Relaxed structures from a DFT study of the reaction Ni(CO)4 → Ni(CO)3* + CO (neutral ligand's displacement) on hydroxylated monoclinic HfO2(-111), with 2.3 terminal OH and 2.3 bridging OH per nm²

They can include metastable forms and reference structures, such as a clean host or a free molecule. Learned potentials proposed many of the starting structures, and made any amorphous part.

A slab (C4H12Hf36NiO82), relaxed in r2SCAN+rVV10 with the first 45 atoms held:
135
Lattice="11.8704 0 0 -4.9449 11.0328 0 0 0 30" pbc="T T F"
H 5.751 0.775 6.004
H 0.148 4.439 6
H 6.411 8.122 6.001
O 6.536 0.742 6.556
O 0.933 4.409 6.553
O 7.196 8.091 6.554
H 7.313 2.317 6.789
H 1.708 5.995 6.787
H -3.897 9.674 6.787
O 7.827 3.063 7.194
O 2.221 6.74 7.193
O -3.384 10.418 7.194
O 10.59 0.437 7.717
O 4.985 4.115 7.717
O -0.62 7.793 7.717
O 4.18 0.523 7.891
O -1.425 4.201 7.891
O 4.84 7.878 7.891
O 1.743 1.992 8.309
Hf 9.5 2.307 8.263
O 8.008 5.67 8.308
Hf 3.895 5.984 8.263
O 2.403 9.348 8.307
Hf -1.71 9.662 8.263
Hf 6.26 0.164 8.485
O 8.253 0.694 8.528
Hf 3.756 2.563 8.468
Hf 0.655 3.841 8.484
O 2.648 4.372 8.528
Hf -1.849 6.241 8.467
Hf 6.92 7.519 8.484
O -2.957 8.05 8.527
Hf 4.416 9.918 8.467
Hf 0.508 0.409 8.787
Hf 6.774 4.087 8.787
Hf 1.168 7.764 8.787
O 5.817 2.115 9.188
O 0.213 5.793 9.187
O 6.478 9.47 9.187
O -0.555 2.245 9.378
O 5.71 5.923 9.378
O 0.105 9.6 9.378
O 8.502 3.201 9.729
O 2.897 6.879 9.728
O -2.708 10.556 9.728
O 3.7 2.77 10.439
O -1.904 6.443 10.433
O 4.357 10.12 10.432
O 6.612 0.152 10.788
O 1.012 3.826 10.793
O 7.273 7.502 10.784
O 0.205 0.303 10.939
O 6.471 3.976 10.94
O 0.865 7.652 10.938
Hf 5.486 1.983 11.304
Hf -0.11 5.653 11.295
Hf 6.152 9.331 11.293
Hf 5.997 5.953 11.544
Hf 0.392 9.633 11.544
O 4.224 0.414 11.618
Hf -0.268 2.281 11.56
O -1.38 4.091 11.609
O 4.884 7.767 11.614
O 9.625 1.681 11.682
O 4.021 5.357 11.681
O -1.584 9.038 11.675
Hf 8.517 3.495 11.752
Hf 2.905 7.17 11.752
Hf -2.701 10.853 11.751
Hf 8.36 0.115 11.98
Hf 2.761 3.793 12
Hf -2.847 7.476 11.978
O 1.766 1.796 12.361
O 8.038 5.47 12.351
O 2.427 9.147 12.35
O 7.239 1.953 12.511
O 1.63 5.626 12.513
O -3.976 9.308 12.495
O -1.052 6.681 12.844
O 5.208 10.358 12.839
O 4.55 2.998 12.869
O -0.284 2.555 13.595
O 5.99 6.219 13.572
O 0.382 9.893 13.576
O 8.823 3.531 13.932
O 3.194 7.207 13.92
O -2.408 10.869 13.913
O 2.429 3.659 14.1
O -3.18 7.348 14.068
O 3.076 11.004 14.073
Hf 1.465 1.678 14.51
Hf 7.739 5.364 14.497
Hf 2.13 9.036 14.509
O 6.258 8.742 14.733
O 5.602 1.396 14.774
Hf 7.599 1.923 14.777
Hf 4.491 3.208 14.85
O -0.014 5.071 14.778
Hf 1.984 5.605 14.812
Hf -1.112 6.899 14.805
Hf -3.62 9.283 14.795
Hf 5.155 10.56 14.8
O 0.241 0.089 14.998
O 6.524 3.774 14.986
Hf 5.003 7.148 15.027
O 0.903 7.452 15.007
Hf -0.603 10.823 15.036
Hf -1.26 3.471 15.091
O 9.665 1.539 15.374
O 4.061 5.261 15.4
O -1.549 8.927 15.412
O 3.254 1.64 15.563
O -2.353 5.381 15.558
O 3.923 9.019 15.574
O 0.446 2.697 16.102
O 6.679 6.39 16.105
O 1.077 10.067 16.101
H 0.958 3.441 16.514
H 7.197 7.155 16.479
H 1.596 10.818 16.491
O 7.35 1.335 16.729
O 1.724 5.008 16.744
O 7.959 8.677 16.721
H 8.184 1.204 17.189
H 2.529 4.957 17.265
H -3.124 8.642 17.271
O 5.023 3.283 17.416
O 9.787 3.488 17.591
C 5.934 3.597 18.034
C 8.833 3.758 18.169
Ni 7.323 4.14 19.019
C 7.184 5.927 19.247
O 7.099 7.051 19.386
C 7.285 3.321 20.621
O 7.26 2.787 21.625

A slab (C4H12Hf36NiO82), relaxed in r2SCAN+rVV10 with the first 45 atoms held:
135
Lattice="11.8704 0 0 -4.9449 11.0328 0 0 0 30" pbc="T T F"
H 5.751 0.775 6.004
H 0.148 4.439 6
H 6.411 8.122 6.001
O 6.536 0.742 6.556
O 0.933 4.409 6.553
O 7.196 8.091 6.554
H 7.313 2.317 6.789
H 1.708 5.995 6.787
H -3.897 9.674 6.787
O 7.827 3.063 7.194
O 2.221 6.74 7.193
O -3.384 10.418 7.194
O 10.59 0.437 7.717
O 4.985 4.115 7.717
O -0.62 7.793 7.717
O 4.18 0.523 7.891
O -1.425 4.201 7.891
O 4.84 7.878 7.891
O 1.743 1.992 8.309
Hf 9.5 2.307 8.263
O 8.008 5.67 8.308
Hf 3.895 5.984 8.263
O 2.403 9.348 8.307
Hf -1.71 9.662 8.263
Hf 6.26 0.164 8.485
O 8.253 0.694 8.528
Hf 3.756 2.563 8.468
Hf 0.655 3.841 8.484
O 2.648 4.372 8.528
Hf -1.849 6.241 8.467
Hf 6.92 7.519 8.484
O -2.957 8.05 8.527
Hf 4.416 9.918 8.467
Hf 0.508 0.409 8.787
Hf 6.774 4.087 8.787
Hf 1.168 7.764 8.787
O 5.817 2.115 9.188
O 0.213 5.793 9.187
O 6.478 9.47 9.187
O -0.555 2.245 9.378
O 5.71 5.923 9.378
O 0.105 9.6 9.378
O 8.502 3.201 9.729
O 2.897 6.879 9.728
O -2.708 10.556 9.728
O 3.7 2.776 10.441
O -1.903 6.442 10.431
O 4.358 10.123 10.432
O 6.612 0.154 10.788
O 1.015 3.825 10.795
O 7.273 7.501 10.782
O 0.206 0.304 10.939
O 6.469 3.976 10.941
O 0.865 7.652 10.938
Hf 5.484 1.985 11.305
Hf -0.107 5.651 11.293
Hf 6.151 9.331 11.292
Hf 5.996 5.954 11.544
Hf 0.394 9.634 11.544
O 4.224 0.413 11.613
Hf -0.267 2.282 11.561
O -1.378 4.09 11.607
O 4.881 7.768 11.608
O 9.628 1.682 11.685
O 4.021 5.358 11.689
O -1.582 9.035 11.676
Hf -2.699 10.85 11.749
Hf 8.518 3.495 11.751
Hf 2.904 7.171 11.753
Hf 8.36 0.116 11.979
Hf 2.76 3.795 12.01
Hf -2.849 7.475 11.974
O 8.04 5.469 12.348
O 2.428 9.149 12.348
O 1.768 1.794 12.361
O 7.24 1.955 12.511
O 1.629 5.626 12.518
O -3.976 9.308 12.492
O -1.053 6.671 12.841
O 5.209 10.357 12.839
O 4.542 2.991 12.872
O -0.278 2.561 13.599
O 6.005 6.242 13.566
O 0.384 9.898 13.575
O 8.833 3.533 13.931
O 3.195 7.219 13.923
O -2.404 10.866 13.909
O 2.415 3.654 14.118
O -3.177 7.351 14.063
O 3.08 11.006 14.073
Hf 1.475 1.67 14.502
Hf 7.739 5.367 14.494
Hf 2.133 9.041 14.509
O 6.26 8.744 14.735
O 5.608 1.392 14.778
Hf 7.602 1.924 14.778
O -0.009 5.075 14.824
Hf 2.006 5.615 14.828
Hf -1.112 6.904 14.794
Hf -3.62 9.282 14.794
Hf 5.157 10.561 14.8
Hf 4.491 3.207 14.855
O 0.244 0.089 14.996
O 6.531 3.773 14.973
Hf 5.005 7.148 15.03
O 0.899 7.458 14.994
Hf -0.599 10.822 15.038
Hf -1.261 3.473 15.088
O 4.085 5.242 15.329
O 9.673 1.542 15.378
O -1.547 8.926 15.414
O 3.254 1.63 15.565
O -2.355 5.387 15.557
O 3.927 9.024 15.574
O 0.457 2.686 16.115
O 6.68 6.388 16.104
O 1.079 10.064 16.106
H 1.007 3.369 16.544
H 7.198 7.152 16.481
H 1.598 10.815 16.495
O 7.357 1.333 16.729
O 7.961 8.675 16.72
O 1.87 5.242 16.805
H 8.192 1.203 17.188
H 1.089 5.51 17.295
H -3.121 8.644 17.269
O 5.025 3.284 17.385
O 9.787 3.503 17.592
C 5.923 3.607 18.014
C 8.823 3.768 18.16
Ni 7.314 4.145 19.006
C 7.166 5.93 19.245
O 7.079 7.053 19.391
C 7.266 3.315 20.602
O 7.238 2.774 21.602

A slab (C4H12Hf36NiO82), relaxed in r2SCAN+rVV10 with the first 45 atoms held:
135
Lattice="11.8704 0 0 -4.9449 11.0328 0 0 0 30" pbc="T T F"
H 5.751 0.775 6.004
H 0.148 4.439 6
H 6.411 8.122 6.001
O 6.536 0.742 6.556
O 0.933 4.409 6.553
O 7.196 8.091 6.554
H 7.313 2.317 6.789
H 1.708 5.995 6.787
H -3.897 9.674 6.787
O 7.827 3.063 7.194
O 2.221 6.74 7.193
O -3.384 10.418 7.194
O 10.59 0.437 7.717
O 4.985 4.115 7.717
O -0.62 7.793 7.717
O 4.18 0.523 7.891
O -1.425 4.201 7.891
O 4.84 7.878 7.891
O 1.743 1.992 8.309
Hf 9.5 2.307 8.263
O 8.008 5.67 8.308
Hf 3.895 5.984 8.263
O 2.403 9.348 8.307
Hf -1.71 9.662 8.263
Hf 6.26 0.164 8.485
O 8.253 0.694 8.528
Hf 3.756 2.563 8.468
Hf 0.655 3.841 8.484
O 2.648 4.372 8.528
Hf -1.849 6.241 8.467
Hf 6.92 7.519 8.484
O -2.957 8.05 8.527
Hf 4.416 9.918 8.467
Hf 0.508 0.409 8.787
Hf 6.774 4.087 8.787
Hf 1.168 7.764 8.787
O 5.817 2.115 9.188
O 0.213 5.793 9.187
O 6.478 9.47 9.187
O -0.555 2.245 9.378
O 5.71 5.923 9.378
O 0.105 9.6 9.378
O 8.502 3.201 9.729
O 2.897 6.879 9.728
O -2.708 10.556 9.728
O 3.699 2.771 10.438
O -1.904 6.444 10.434
O 4.358 10.121 10.433
O 6.611 0.149 10.788
O 1.012 3.826 10.792
O 7.273 7.503 10.786
O 0.206 0.3 10.939
O 6.469 3.979 10.94
O 0.866 7.653 10.939
Hf 5.486 1.982 11.303
Hf -0.11 5.653 11.297
Hf 6.15 9.331 11.294
Hf -0.266 2.278 11.544
Hf 0.392 9.632 11.544
O 4.223 0.412 11.616
O -1.379 4.092 11.615
Hf 5.996 5.957 11.554
O 4.883 7.769 11.613
O 9.626 1.682 11.674
Hf 8.511 3.495 11.749
O 4.021 5.358 11.684
O -1.585 9.035 11.674
Hf 2.908 7.171 11.753
Hf -2.7 10.848 11.752
Hf 8.36 0.122 11.982
Hf 2.762 3.792 11.999
Hf -2.848 7.474 11.982
O 1.771 1.792 12.359
O 8.034 5.473 12.351
O 2.43 9.148 12.356
O 7.235 1.954 12.501
O 1.634 5.628 12.512
O -3.979 9.302 12.505
O -1.052 6.682 12.847
O 5.212 10.361 12.844
O 4.548 2.996 12.865
O -0.28 2.537 13.575
O 5.984 6.231 13.586
O 0.38 9.895 13.575
O 8.811 3.522 13.916
O 3.206 7.204 13.931
O -2.412 10.861 13.912
O 2.427 3.657 14.1
O -3.173 7.338 14.08
O 3.082 11.026 14.074
Hf 1.466 1.671 14.508
Hf 7.739 5.359 14.496
Hf 2.13 9.041 14.507
O -0.004 5.071 14.749
O 5.598 1.392 14.769
Hf 7.591 1.932 14.801
Hf 4.489 3.201 14.847
Hf 1.992 5.606 14.808
Hf -1.107 6.887 14.81
O 6.256 8.749 14.766
Hf -3.62 9.276 14.803
Hf 5.154 10.574 14.804
O 0.245 0.09 15.011
Hf -1.257 3.469 15.035
O 6.513 3.777 14.987
O 0.905 7.452 15.003
Hf -0.604 10.819 15.036
Hf 5 7.154 15.065
O 9.668 1.57 15.405
O 4.065 5.249 15.413
O -1.546 8.922 15.416
O 3.917 9.048 15.548
O 3.244 1.629 15.554
O -2.34 5.339 15.568
O 0.418 2.71 16.1
O 6.726 6.384 16.086
O 1.08 10.07 16.101
H 0.934 3.458 16.499
H 7.243 7.149 16.466
H 1.596 10.816 16.501
O 7.342 1.361 16.744
O 1.705 5.019 16.741
O 7.98 8.659 16.738
H 8.167 1.282 17.23
H 2.498 4.975 17.28
H -3.079 8.608 17.25
O 4.908 3.072 17.385
O 4.509 7.305 17.799
C 5.322 3.808 18.158
C 5.025 6.515 18.449
O 8.737 5.574 18.797
C 7.63 5.398 18.981
Ni 5.856 5.138 19.205
C 5.474 4.884 20.951
O 5.217 4.724 22.046

A slab (C4H12Hf36NiO82), relaxed in r2SCAN+rVV10 with the first 45 atoms held:
135
Lattice="11.8704 0 0 -4.9449 11.0328 0 0 0 30" pbc="T T F"
H 5.751 0.775 6.004
H 0.148 4.439 6
H 6.411 8.122 6.001
O 6.536 0.742 6.556
O 0.933 4.409 6.553
O 7.196 8.091 6.554
H 7.313 2.317 6.789
H 1.708 5.995 6.787
H -3.897 9.674 6.787
O 7.827 3.063 7.194
O 2.221 6.74 7.193
O -3.384 10.418 7.194
O 10.59 0.437 7.717
O 4.985 4.115 7.717
O -0.62 7.793 7.717
O 4.18 0.523 7.891
O -1.425 4.201 7.891
O 4.84 7.878 7.891
O 1.743 1.992 8.309
Hf 9.5 2.307 8.263
O 8.008 5.67 8.308
Hf 3.895 5.984 8.263
O 2.403 9.348 8.307
Hf -1.71 9.662 8.263
Hf 6.26 0.164 8.485
O 8.253 0.694 8.528
Hf 3.756 2.563 8.468
Hf 0.655 3.841 8.484
O 2.648 4.372 8.528
Hf -1.849 6.241 8.467
Hf 6.92 7.519 8.484
O -2.957 8.05 8.527
Hf 4.416 9.918 8.467
Hf 0.508 0.409 8.787
Hf 6.774 4.087 8.787
Hf 1.168 7.764 8.787
O 5.817 2.116 9.188
O 0.213 5.793 9.187
O 6.478 9.47 9.187
O -0.556 2.245 9.378
O 5.71 5.923 9.378
O 0.104 9.6 9.378
O 8.502 3.201 9.728
O 2.897 6.879 9.728
O -2.708 10.556 9.728
O 3.7 2.765 10.433
O -1.908 6.443 10.432
O 4.36 10.125 10.439
O 6.617 0.148 10.793
O 1.007 3.824 10.784
O 7.272 7.507 10.789
O 0.205 0.298 10.94
O 6.47 3.975 10.938
O 0.865 7.658 10.939
Hf 5.495 1.975 11.296
Hf -0.114 5.653 11.292
Hf 6.146 9.338 11.303
Hf -0.269 2.275 11.544
Hf 5.997 5.955 11.544
O 4.225 0.413 11.609
O -1.382 4.09 11.614
O 4.884 7.769 11.618
Hf 0.392 9.636 11.561
O 9.626 1.68 11.681
O 4.021 5.36 11.674
O -1.585 9.036 11.682
Hf 8.51 3.493 11.752
Hf 2.904 7.175 11.751
Hf -2.693 10.851 11.751
Hf 8.366 0.115 12
Hf 2.757 3.799 11.978
Hf -2.85 7.47 11.98
O 8.033 5.469 12.35
O 1.773 1.793 12.351
O 2.426 9.151 12.361
O 7.235 1.948 12.513
O 1.629 5.631 12.495
O -3.971 9.308 12.511
O 4.553 3.004 12.844
O -1.057 6.68 12.838
O 5.21 10.353 12.868
O -0.275 2.542 13.571
O 5.986 6.215 13.576
O 0.375 9.909 13.595
O 8.799 3.529 13.92
O 3.197 7.192 13.913
O -2.387 10.886 13.932
O 2.424 3.671 14.068
O -3.19 7.326 14.073
O 3.089 11.014 14.099
Hf 1.473 1.686 14.496
Hf 7.735 5.359 14.509
Hf 2.125 9.033 14.51
O -0.008 5.064 14.733
O 5.59 1.393 14.778
Hf 7.588 1.927 14.812
Hf 4.493 3.222 14.805
Hf 1.984 5.605 14.796
Hf -1.111 6.882 14.8
O 6.261 8.751 14.772
Hf -3.611 9.278 14.777
Hf 5.151 10.563 14.849
O 0.259 0.096 14.985
Hf -1.263 3.47 15.027
O 6.508 3.774 15.008
Hf 5.002 7.145 15.035
O 0.901 7.444 14.999
Hf -0.6 10.826 15.091
O 9.665 1.584 15.399
O 4.056 5.249 15.413
O -1.545 8.893 15.373
O 3.251 1.704 15.558
O -2.343 5.341 15.574
O 3.914 8.995 15.563
O 0.413 2.711 16.105
O 6.682 6.389 16.101
O 1.106 10.052 16.102
H 0.931 3.476 16.48
H 7.201 7.14 16.49
H 1.618 10.796 16.513
O 7.328 1.33 16.744
O 1.694 4.998 16.722
O -3.861 8.69 16.728
H -3.028 8.56 17.19
H 8.133 1.281 17.266
H 2.48 4.963 17.272
O 5.681 10.636 17.415
O -1.428 10.842 17.587
C 6.592 10.95 18.033
C 2.563 0.081 18.166
Ni 1.054 0.462 19.019
C 0.914 2.248 19.252
O 0.827 3.372 19.392
C -3.928 10.675 20.621
O -3.951 10.139 21.624

A slab (C3H12Hf36NiO81), relaxed in r2SCAN+rVV10 with the first 45 atoms held:
133
Lattice="11.8704 0 0 -4.9449 11.0328 0 0 0 30" pbc="T T F"
H 5.751 0.775 6.004
H 0.148 4.439 6
H 6.411 8.122 6.001
O 6.536 0.742 6.556
O 0.933 4.409 6.553
O 7.196 8.091 6.554
H 7.313 2.317 6.789
H 1.708 5.995 6.787
H -3.897 9.674 6.787
O 7.827 3.063 7.194
O 2.221 6.74 7.193
O -3.384 10.418 7.194
O 10.59 0.437 7.717
O 4.985 4.115 7.717
O -0.62 7.793 7.717
O 4.18 0.523 7.891
O -1.425 4.201 7.891
O 4.84 7.878 7.891
O 1.743 1.992 8.309
Hf 9.5 2.307 8.263
O 8.008 5.67 8.308
Hf 3.895 5.984 8.263
O 2.403 9.348 8.307
Hf -1.71 9.662 8.263
Hf 6.26 0.164 8.485
O 8.253 0.694 8.528
Hf 3.756 2.563 8.468
Hf 0.655 3.841 8.484
O 2.648 4.372 8.528
Hf -1.849 6.241 8.467
Hf 6.92 7.519 8.484
O -2.957 8.05 8.527
Hf 4.416 9.918 8.467
Hf 0.508 0.409 8.787
Hf 6.774 4.087 8.787
Hf 1.168 7.764 8.787
O 5.817 2.115 9.188
O 0.213 5.793 9.187
O 6.478 9.47 9.187
O -0.555 2.245 9.378
O 5.71 5.923 9.378
O 0.105 9.6 9.378
O 8.502 3.201 9.729
O 2.897 6.879 9.728
O -2.708 10.556 9.728
O 3.698 2.763 10.437
O -1.906 6.445 10.434
O 4.359 10.119 10.434
O 6.611 0.148 10.788
O 1.007 3.826 10.786
O 7.274 7.504 10.789
O 0.203 0.298 10.936
O 6.471 3.977 10.939
O 0.864 7.655 10.94
Hf 5.49 1.977 11.299
Hf -0.114 5.655 11.296
Hf 6.153 9.333 11.297
Hf -0.273 2.277 11.536
Hf 5.999 5.954 11.548
O 4.226 0.413 11.625
O -1.383 4.091 11.616
O 4.887 7.768 11.62
Hf 0.393 9.632 11.558
O 9.621 1.681 11.671
O 4.021 5.358 11.672
O -1.583 9.036 11.68
Hf 8.509 3.494 11.753
Hf 2.907 7.172 11.75
Hf -2.694 10.846 11.753
Hf 8.36 0.117 11.984
Hf 2.759 3.798 11.985
Hf -2.849 7.473 11.988
O 1.761 1.792 12.349
O 8.036 5.471 12.357
O 2.432 9.148 12.35
O 7.233 1.949 12.508
O 1.633 5.628 12.501
O -3.969 9.309 12.505
O -1.055 6.684 12.846
O 5.211 10.363 12.845
O 4.557 3.014 12.854
O -0.295 2.529 13.57
O 5.985 6.204 13.579
O 0.38 9.881 13.593
O 8.795 3.521 13.923
O 3.203 7.194 13.918
O -2.4 10.892 13.939
O 2.424 3.655 14.076
O -3.183 7.333 14.085
O 3.085 11.01 14.079
Hf 1.431 1.68 14.481
Hf 7.736 5.359 14.514
Hf 2.134 9.026 14.506
O -0.011 5.059 14.731
O 6.261 8.745 14.734
O 5.577 1.392 14.762
Hf 7.585 1.915 14.807
Hf 4.504 3.233 14.821
Hf 1.984 5.598 14.8
Hf -1.109 6.883 14.811
Hf -3.614 9.28 14.81
Hf 5.15 10.562 14.809
O 0.235 0.093 14.999
Hf -1.271 3.469 15.039
O 6.511 3.769 15.015
Hf 5.01 7.149 15.039
O 0.906 7.436 15.002
Hf -0.593 10.806 15.083
O 9.663 1.567 15.398
O 4.059 5.247 15.407
O -1.541 8.905 15.395
O 3.225 1.687 15.566
O -2.342 5.336 15.573
O 3.931 9.012 15.567
O 0.415 2.715 16.082
O 6.687 6.392 16.098
O 1.126 10.039 16.082
H 0.929 3.48 16.468
H 7.2 7.135 16.511
H 1.629 10.783 16.507
O 7.327 1.298 16.725
O 1.698 4.975 16.718
O -3.899 8.707 16.735
H 8.108 1.279 17.285
H 2.477 4.93 17.279
H -3.127 8.675 17.307
Ni 3.593 1.53 17.539
C 4.926 2.632 18.01
C -1.01 10.897 18.032
C 2.121 1.98 18.454
O 5.692 3.288 18.545
O -0.88 9.929 18.633
O 1.263 2.231 19.161

A slab (C3H12Hf36NiO81, net moment 2 μB), relaxed in r2SCAN+rVV10 with the first 45 atoms held:
133
Lattice="11.8704 0 0 -4.9449 11.0328 0 0 0 30" pbc="T T F"
H 5.751 0.775 6.004
H 0.148 4.439 6
H 6.411 8.122 6.001
O 6.536 0.742 6.556
O 0.933 4.409 6.553
O 7.196 8.091 6.554
H 7.313 2.317 6.789
H 1.708 5.995 6.787
H -3.897 9.674 6.787
O 7.827 3.063 7.194
O 2.221 6.74 7.193
O -3.384 10.418 7.194
O 10.59 0.437 7.717
O 4.985 4.115 7.717
O -0.62 7.793 7.717
O 4.18 0.523 7.891
O -1.425 4.201 7.891
O 4.84 7.878 7.891
O 1.743 1.992 8.309
Hf 9.5 2.307 8.263
O 8.008 5.67 8.308
Hf 3.895 5.984 8.263
O 2.403 9.348 8.307
Hf -1.71 9.662 8.263
Hf 6.26 0.164 8.485
O 8.253 0.694 8.528
Hf 3.756 2.563 8.468
Hf 0.655 3.841 8.484
O 2.648 4.372 8.528
Hf -1.849 6.241 8.467
Hf 6.92 7.519 8.484
O -2.957 8.05 8.527
Hf 4.416 9.918 8.467
Hf 0.508 0.409 8.787
Hf 6.774 4.087 8.787
Hf 1.168 7.764 8.787
O 5.817 2.115 9.188
O 0.213 5.793 9.187
O 6.478 9.47 9.187
O -0.555 2.245 9.378
O 5.71 5.923 9.378
O 0.105 9.6 9.378
O 8.502 3.201 9.729
O 2.897 6.879 9.728
O -2.708 10.556 9.728
O 3.695 2.756 10.435
O -1.908 6.443 10.433
O 4.361 10.121 10.435
O 6.611 0.148 10.789
O 1.005 3.824 10.784
O 7.275 7.507 10.791
O 0.204 0.298 10.935
O 6.469 3.974 10.937
O 0.865 7.656 10.942
Hf 5.492 1.975 11.295
Hf -0.115 5.654 11.294
Hf 6.153 9.335 11.298
Hf -0.275 2.275 11.536
Hf 5.998 5.954 11.545
O 4.228 0.412 11.633
O -1.382 4.088 11.62
O 4.888 7.768 11.62
Hf 0.393 9.632 11.572
O 9.62 1.679 11.671
O 4.02 5.359 11.668
Hf 2.907 7.175 11.749
O -1.584 9.037 11.684
Hf 8.507 3.49 11.753
Hf -2.69 10.849 11.753
Hf 8.357 0.115 11.986
Hf 2.757 3.8 11.977
Hf -2.849 7.472 11.987
O 1.757 1.792 12.349
O 2.439 9.151 12.349
O 8.034 5.465 12.35
O 7.228 1.947 12.513
O 1.632 5.629 12.498
O -3.962 9.318 12.508
O 4.56 3.017 12.842
O -1.059 6.676 12.84
O 5.21 10.364 12.846
O -0.298 2.516 13.577
O 5.98 6.199 13.576
O 0.385 9.862 13.606
O 8.794 3.515 13.925
O 3.201 7.196 13.915
O -2.392 10.921 13.964
O 2.425 3.657 14.065
O -3.203 7.316 14.075
O 3.083 11.013 14.084
Hf 1.427 1.688 14.481
Hf 7.739 5.361 14.507
Hf 2.128 9.022 14.507
O -0.008 5.042 14.725
O 6.264 8.746 14.727
O 5.559 1.402 14.798
Hf 7.576 1.913 14.814
Hf 4.51 3.261 14.8
Hf 1.981 5.598 14.797
Hf -1.111 6.871 14.802
Hf -3.607 9.277 14.803
Hf 5.152 10.562 14.809
O 0.237 0.097 14.997
Hf -1.276 3.463 15.045
O 6.509 3.775 15.007
Hf 5.011 7.156 15.032
O 0.907 7.424 15.01
Hf -0.603 10.796 15.12
O -1.543 8.861 15.318
O 9.655 1.564 15.411
O 4.056 5.257 15.402
O 3.226 1.747 15.613
O -2.342 5.326 15.575
O 3.936 9.012 15.565
O 0.415 2.708 16.099
O 6.685 6.394 16.095
O 1.143 10.038 16.092
H 0.93 3.477 16.478
H 7.201 7.133 16.508
H 1.64 10.781 16.522
O 7.311 1.33 16.744
O 1.702 4.962 16.716
O -3.886 8.72 16.727
H 8.098 1.31 17.296
H 2.489 4.911 17.266
H -3.122 8.706 17.312
Ni 3.51 1.787 17.517
C -1.238 10.839 17.576
C 4.881 2.886 17.963
O -1.329 9.987 18.368
O 5.708 3.486 18.471
C 2.606 1.907 19.077
O 2.129 1.798 20.106

A slab (C3H12Hf36NiO81), relaxed in r2SCAN+rVV10 with the first 45 atoms held:
133
Lattice="11.8704 0 0 -4.9449 11.0328 0 0 0 30" pbc="T T F"
H 5.751 0.775 6.004
H 0.148 4.439 6
H 6.411 8.122 6.001
O 6.536 0.742 6.556
O 0.933 4.409 6.553
O 7.196 8.091 6.554
H 7.313 2.317 6.789
H 1.708 5.995 6.787
H -3.897 9.674 6.787
O 7.827 3.063 7.194
O 2.221 6.74 7.193
O -3.384 10.418 7.194
O 10.59 0.437 7.717
O 4.985 4.115 7.717
O -0.62 7.793 7.717
O 4.18 0.523 7.891
O -1.425 4.201 7.891
O 4.84 7.878 7.891
O 1.743 1.992 8.309
Hf 9.5 2.307 8.263
O 8.008 5.67 8.308
Hf 3.895 5.984 8.263
O 2.403 9.348 8.307
Hf -1.71 9.662 8.263
Hf 6.26 0.164 8.485
O 8.253 0.694 8.528
Hf 3.756 2.563 8.468
Hf 0.655 3.841 8.484
O 2.648 4.372 8.528
Hf -1.849 6.241 8.467
Hf 6.92 7.519 8.484
O -2.957 8.05 8.527
Hf 4.416 9.918 8.467
Hf 0.508 0.409 8.787
Hf 6.774 4.087 8.787
Hf 1.168 7.764 8.787
O 5.817 2.115 9.188
O 0.213 5.793 9.187
O 6.478 9.47 9.187
O -0.555 2.245 9.378
O 5.71 5.923 9.378
O 0.105 9.6 9.378
O 8.502 3.201 9.729
O 2.897 6.879 9.728
O -2.708 10.556 9.728
O 3.697 2.761 10.436
O -1.907 6.445 10.434
O 4.36 10.119 10.434
O 6.612 0.148 10.788
O 1.006 3.826 10.785
O 7.274 7.505 10.79
O 0.204 0.298 10.936
O 6.471 3.976 10.938
O 0.864 7.655 10.94
Hf 5.491 1.976 11.297
Hf -0.115 5.655 11.295
Hf 6.153 9.333 11.297
Hf -0.273 2.276 11.537
Hf 5.998 5.954 11.547
O 4.227 0.413 11.626
O -1.383 4.09 11.618
O 4.888 7.768 11.621
Hf 0.393 9.632 11.561
O 9.621 1.681 11.672
O 4.021 5.358 11.671
O -1.583 9.037 11.682
Hf 8.508 3.493 11.753
Hf 2.907 7.173 11.75
Hf -2.694 10.848 11.753
Hf 8.359 0.117 11.985
Hf 2.757 3.798 11.982
Hf -2.849 7.473 11.989
O 1.761 1.792 12.35
O 8.036 5.47 12.355
O 2.434 9.148 12.351
O 7.232 1.948 12.508
O 1.632 5.628 12.5
O -3.967 9.312 12.507
O 4.558 3.015 12.849
O -1.057 6.683 12.845
O 5.212 10.363 12.846
O -0.294 2.525 13.572
O 5.983 6.201 13.579
O 0.383 9.881 13.595
O 8.794 3.52 13.923
O 3.202 7.192 13.918
O -2.398 10.9 13.946
O 2.425 3.656 14.072
O -3.189 7.329 14.083
O 3.085 11.01 14.08
Hf 1.434 1.682 14.486
Hf 7.736 5.359 14.512
Hf 2.133 9.025 14.507
O -0.011 5.056 14.728
O 6.261 8.744 14.732
O 5.573 1.393 14.767
Hf 7.584 1.915 14.81
Hf 4.505 3.236 14.811
Hf 1.983 5.597 14.8
Hf -1.11 6.881 14.808
Hf -3.612 9.28 14.81
Hf 5.151 10.562 14.809
O 0.236 0.093 15.001
Hf -1.272 3.468 15.038
O 6.509 3.769 15.014
Hf 5.01 7.149 15.037
O 0.906 7.433 15.003
Hf -0.594 10.807 15.088
O 9.661 1.566 15.401
O 4.058 5.246 15.408
O -1.541 8.895 15.373
O 3.229 1.707 15.582
O -2.342 5.334 15.572
O 3.932 9.011 15.566
O 0.413 2.716 16.084
O 6.685 6.392 16.098
O 1.127 10.037 16.085
H 0.928 3.48 16.471
H 7.2 7.136 16.507
H 1.626 10.781 16.513
O 7.318 1.307 16.729
O 1.696 4.972 16.718
O -3.898 8.702 16.732
H 8.097 1.29 17.291
H 2.473 4.931 17.282
H -3.132 8.664 17.312
Ni 3.472 1.323 17.551
C -1.181 10.657 17.93
C 4.803 2.343 18.191
C 1.951 1.703 18.418
O -1.084 9.662 18.494
O 5.566 2.938 18.793
O 1.058 1.886 19.101
